Calculated properties

transition-state theory on optB88-vdW//r²SCAN+rVV10 predicts that MoCl5 adsorbed on OCH3-functionalized α-cristobalite SiO2(101) (4.9 groups nm⁻²) (1.63 nm² cell) (remark: not checked against measurements) has a molecular desorption activation energy from the local Arrhenius slope at 250 °C of 0.78 eV, a log10(k_des/s⁻¹) for molecular desorption at 150 °C of 8.4, a log10(k_des/s⁻¹) for molecular desorption at 250 °C of 10.2, a log10(k_des/s⁻¹) for molecular desorption at 350 °C of 11.4 and a log10(k_des/s⁻¹) for molecular desorption at 450 °C of 12.2.
transition-state theory on r²SCAN+rVV10 predicts that the reaction Ru(EtCp)2 → C14H17Ru* + H* (by C-H scission; Ru(EtCp)2 = bis(ethylcyclopentadienyl)ruthenium) at a full inhibitor layer of octylphosphonic acid (bound by OctPO3H2 → PC8H18O3* + ½ H2; 5.4 per nm²), less one molecule per cell, on Cu (111), bare (1.48 nm² cell, gas at 10 Pa) (remark: not checked against measurements; from a constrained structure, not a true saddle; the inhibitors move aside, over an unknown barrier; the reference layer relaxed to a lower form; with estimated vibrations) has an Arrhenius activation energy referenced to the adsorbed state at 250 °C of 3.37 eV, a log10 of the frequency factor for reaction of the adsorbed molecule in s⁻¹ at 250 °C of 13.9, a log10 of the first-order rate constant for reaction of the adsorbed species, in s⁻¹, at 250 °C of -18.6 and a log10 of the reactive sticking probability at 250 °C of -33.0.
transition-state theory on rev-vdW-DF2//r²SCAN+rVV10 gives the reaction Cu(dmap)2 → Cu(dmap)* + dmap* (Cu(dmap)2 = bis(1-dimethylamino-2-propoxo)copper) at a full inhibitor layer of aniline (bound by aniline → C6H6N* + ½ H2; 4.5 per nm²) on clean TiN(100) surface (1.78 nm² cell, gas at 10 Pa) (remark: not checked against measurements; a surface atom is drawn up, over an unknown barrier; from a constrained structure, not a true saddle; its electronic state is in doubt; the final products' energy is unknown; with estimated vibrations) a log10 of the site-normalized net reaction rate in s⁻¹ at 150 °C, with competing channels neglected of -53.9, a log10 of the site-normalized net reaction rate in s⁻¹ at 250 °C, with competing channels neglected of -44.2 and a log10 of the site-normalized net reaction rate in s⁻¹ at 350 °C, with competing channels neglected of -37.6.
r²SCAN+rVV10 gives the reaction Mo(CO)6 → Mo(CO)5* + CO on OH-terminated monoclinic HfO2(-111) (2.3 terminal and 2.3 bridging OH nm⁻²) (1.31 nm² cell) (remark: not checked against measurements) a ΔE_rxn (separated reactants → adsorbed products) of -0.71 eV, an overall energy change of reaction from isolated reactants to isolated products of -0.06 eV and an energy of desorption of the volatile product of 0.65 eV.
optB88-vdW//r²SCAN+rVV10 predicts that isopropoxodimethylaluminium adsorbed on a full inhibitor layer of butanethiol (bound by BuSH → C4H9S* + ½ H2; 6.1 per nm²) on W (110), bare (1.48 nm² cell) (remark: not checked against measurements) has an energy of molecular adsorption, with negative values meaning bound of -0.51 eV.
transition-state theory on rev-vdW-DF2//r²SCAN+rVV10 gives the reaction [C8H17S]* + Ru(tmm)(CO)3 → [C8H17S]Ru(tmm)(CO)2* + CO (Ru(tmm)(CO)3 = tricarbonyl(trimethylenemethane)ruthenium) at a full inhibitor layer of 1-octanethiol (bound by OctSH → C8H17S* + ½ H2; 5.7 per nm²) on bare Ru(0001) (1.57 nm² cell, gas at 10 Pa) (remark: not checked against measurements; from a constrained structure, not a true saddle; with estimated vibrations) an Arrhenius activation energy referenced to the adsorbed state at 250 °C of 3.68 eV, a log10 of the first-order rate constant for reaction of the adsorbed species, in s⁻¹, at 250 °C of -23.0 and a log10 of the reactive sticking probability at 250 °C of -39.2.
rev-vdW-DF2//r²SCAN+rVV10 gives HfCl4 adsorbed on a full inhibitor layer of aniline (bound by aniline → aniline*; 0.9 per nm²) on a-Al2O3 surface covered with fluorine at 7.2 atoms/nm² (1.11 nm² cell) (remark: not checked against measurements; one patch of a glass that a learned potential made; the slab has a lower form) an energy of molecular adsorption, with negative values meaning bound of -1.10 eV.